## Ag2 Ga2 Hf1 Zr1 (No. 187)
r2SCAN results
average volume per atom: 18.0 A^3/atom

## Zr6PtPb2 (P-62m)
r2SCAN results
magnetization M: 0.00 Bohr magnetons per atom

## Ir1 Si1 U1 (No. 62)
r²SCAN+rVV10 results
average volume per atom: 18.1 A^3/atom

## Mn3O4 (I41/amd)
r²SCAN+U results
magnetization M: 0.00 Bohr magnetons per atom
measured: saturation moment per atom = 0.264 μB (body-centred tetragonal)

## F6 Si1 Sr1 (No. 148)
r2SCAN results
average volume per atom: 13.7 A^3/atom

## Fe2CoSn (F-43m), interstitial Br
r2SCAN results
remark: with the framework broken
interstitial bromine binding energy: -6.33 eV

## As1 Ca1 Na1 (No. 129)
r²SCAN+rVV10 results
formation energy: -0.91 eV per atom

## Ge1 N2 Y3 (10$\bar{1}$0) (No. 194)
LDA results
surface formation energy: 1.31 J m⁻²

## C2 Te1 Th2 (No. 12)
HSE06 results
formation energy: -0.88 eV per atom

## Te1 V3 (211) (No. 223)
r2SCAN results
surface formation energy: 1.83 J m⁻²

## Pt6 Sb1 Sc1 (No. 123)
r2SCAN results
bulk modulus: 214 GPa

## Ge1 Mn1 Te3 (No. 148)
r²SCAN+rVV10 results
sliding barrier ΔE$_{slide}$: 2.12 meV/Å²
sliding barrier ΔE$_{slide}$ (larger value if there are two inequivalent gaps): 2.12 meV/Å²

## Ag2CdSnSe2S2 (C2), P on S's site
r²SCAN+rVV10, against HSE06's band edges results
energy separation between the deepest defect level and the nearest band edge: 0.19 eV
defect donor level below the conduction band edge: 0.88 eV
acceptor transition level relative to the valence band maximum: 0.83 eV
classical capture barrier: 0.61 eV
acceptor-related emission peak energy: 0.65 eV

## Ru3Al2Ge4 (Cmcm)
r2SCAN results
crystallographic density D$_x$: 7.91 g cm⁻³
energy relative to competing phases: 110 meV/atom
crystal binding energy relative to isolated atoms: 4.95 eV per atom
total density of states (TDOS) at E$_F$: 0.36 per eV per atom

## Ba1 Ir1 (0001) (No. 166)
RPBE results
RPBE ΔE$_{ads}$(*H): -0.295 eV
CO adsorption energy using the revised PBE functional of Hammer, Hansen and Nørskov: -0.42 eV
ΔE_H* − ΔE_CO* from RPBE: 0.13 eV

## As1 I1 O5 (No. 9), point defect Sn$_{\mathrm{As}}$
the study of a defect in DD-RSH-CAM (with r²SCAN's lattice and size correction) results
DD-RSH-CAM donor ionization energy: 3.94 eV
defect acceptor level above the VBM (DD-RSH-CAM): 1.50 eV
DD-RSH-CAM depth of the defect's deepest level from the nearer band edge: 1.50 eV